DFT results

a mean-field microkinetic model on rev-vdW-DF2 (worse than guessing on published processes) predicts that thermal ALD of Ru on Ru(0001) from Ru(cymene)(tmm), then NH3, then H2 (doses: 10 Pa for 2 s then 100 Pa for 10 s then 100 Pa for 10 s, with 5 s purges, cymene: p-cymene, tmm: trimethylenemethane) (remark: this model missed its lab check; the model has no sink for the precursor's carbon, so any that stays limits growth; no growth of Ru, with solid C favoured; that may be false, as this functional puts deposition too far uphill) has a net Ru growth per cycle (300 °C) of 0.10 atoms/nm².